* alpha-Al2O3 (space group R-3c), Y on Al's site next to interstitial H, charge 0, spin 1/2, about C1 symmetry, nucleus: O with 4 Al at 1.86 to 1.98 Å and 1 H at 2.01 Å, 2.01 Å from the atom with the most spin: HSE06 hybrid DFT (remark: this charge is never the stable one) p-orbital spin population in the atom's PAW sphere 0.046 electrons
* tetragonal rutile SnO2, Sn-site Cu (CuSn), charge 0, spin 3/2, about C2v symmetry, nucleus: O with 1 Cu at 1.92 Å and 2 Sn at 2.05 Å, 1.92 Å from the atom with the most spin: HSE06 hybrid DFT (remark: the ground state is unsure) p-orbital spin population in the atom's PAW sphere 0.139 electrons
* monoclinic HfO2, H-Ta pair (H_i–Ta_Hf), charge -1, spin 1/2, about C1 symmetry, nucleus: O with 2 Hf at 2.02 to 2.12 Å and 1 Ta at 2.07 Å, 2.07 Å from the atom with the most spin: HSE06 hybrid DFT p-orbital spin population in the atom's PAW sphere 0.002 electrons
* wurtzite AlN, H-Hf pair (H_i–Hf_Al), charge -1, spin 1/2, about C1 symmetry, nucleus: N with 4 Al at 1.86 to 1.91 Å, 3.62 Å from the atom with the most spin: HSE06 hybrid DFT p-orbital spin population in the atom's PAW sphere 0.021 electrons
* alpha-quartz GeO2 (space group P3121), N on O's site next to Y on Ge's site, charge 0, spin 1, about C1 symmetry, nucleus: O with 2 Ge at 1.73 to 1.74 Å, 2.78 Å from the atom with the most spin: HSE06 hybrid DFT p-orbital spin population in the atom's PAW sphere 0.013 electrons
* monoclinic ZrO2, H-Ca pair (H_i–Ca_Zr), charge 0, spin 1/2, about C1 symmetry, nucleus: O with 3 Zr at 2.11 to 2.17 Å and 1 O at 2.30 Å, 2.3 Å from the atom with the most spin: HSE06 hybrid DFT (remark: this charge is never the stable one) p-orbital spin population in the atom's PAW sphere 0.273 electrons
* C (space group Fd-3m, No. 227), vacancy-Be pair (VC–BeC), charge -3, spin 1/2, about Cs symmetry, nucleus: Be with 3 C at 1.78 to 1.82 Å, part of the defect, 2.2 Å from the atom with the most spin: HSE06 hybrid DFT p-orbital spin population in the atom's PAW sphere -0.016 electrons
* low quartz (SiO2), Zr-N pair (ZrSi–NO), charge +2, spin 1/2, about C1 symmetry, nucleus: O with 2 Si at 1.58 to 1.64 Å, 2.75 Å from the atom with the most spin: HSE06 hybrid DFT p-orbital spin population in the atom's PAW sphere 0.018 electrons
* bixbyite In2O3, Zn-N pair (ZnIn–NO), charge +3, spin 1/2, on the In site with 6 O at a mean 2.19 Å, about C1 symmetry, nucleus: N with 2 O at 1.33 Å and 1 Zn at 1.93 Å, part of the defect and with the most spin: HSE06 hybrid DFT p-orbital spin population in the atom's PAW sphere 0.430 electrons
* beta-Si3N4, Si-Mg pair (SiN–MgSi), charge 0, spin 1/2, on the N site with 3 Si at a mean 1.73 Å, about Cs symmetry, nucleus: N with 3 Si at 1.75 to 1.87 Å and 1 Mg at 2.18 Å, 3.17 Å from the atom with the most spin: HSE06 hybrid DFT p-orbital spin population in the atom's PAW sphere 0.006 electrons
* hexagonal GaN, interstitial Ir (Ir_i), charge +2, spin 1/2, about Cs symmetry, nucleus: N with 4 Ga at 1.89 to 1.95 Å, 4.05 Å from the atom with the most spin: HSE06 hybrid DFT (remark: this charge is never the stable one) p-orbital spin population in the atom's PAW sphere 0.028 electrons
* HfSiO4 (space group I41/amd), Ni on Hf's site, charge 0, spin 1, about C1 symmetry, nucleus: O with 1 Si at 1.61 Å, 1 Ni at 2.04 Å and 1 Hf at 2.21 Å, 2.04 Å from the atom with the most spin: HSE06 hybrid DFT p-orbital spin population in the atom's PAW sphere 0.024 electrons
* ZrHfO4 (space group Pc, No. 7), Si-La pair (SiHf–LaZr), polar orthorhombic phase, Hf and Zr in alternate (001) planes, charge 0, spin 1/2, about C1 symmetry, nucleus: O with 2 Hf at 2.09 to 2.22 Å, 1 O at 2.19 Å and 1 Zr at 2.20 Å, 2.19 Å from the atom with the most spin: HSE06 hybrid DFT (remark: a lower, rearranged state exists) p-orbital spin population in the atom's PAW sphere 0.309 electrons
* cubic Y2O3, H-Hf pair (H_i–Hf_Y), charge +1, spin 1/2, on the Y site with 6 O at a mean 2.28 Å, about C1 symmetry, nucleus: O with 4 Y at 2.26 to 2.33 Å and 1 H at 2.42 Å, 2.42 Å from the atom with the most spin: HSE06 hybrid DFT (remark: this charge is never the stable one) p-orbital spin population in the atom's PAW sphere 0.072 electrons
* MgO (space group Fm-3m, No. 225), Li-Ga pair (LiMg–GaMg), charge -1, spin 1/2, about C2v symmetry, nucleus: O with 1 Ga at 2.03 Å, 4 Mg at 2.07 to 2.10 Å and 1 Li at 2.21 Å, 2.03 Å from the atom with the most spin, mean of 2 alike: HSE06 hybrid DFT (remark: this charge is never the stable one) p-orbital spin population in the atom's PAW sphere 0.046 electrons
* β-Ga2O3, Li-Hf pair (LiGa–HfGa), charge +1, spin 1, on the Ga site with 4 O at a mean 1.84 Å and the Ga site with 6 O at a mean 2.00 Å, about C1 symmetry, nucleus: O with 3 Ga at 1.86 to 2.00 Å, 4.95 Å from the atom with the most spin: HSE06 hybrid DFT p-orbital spin population in the atom's PAW sphere 0.106 electrons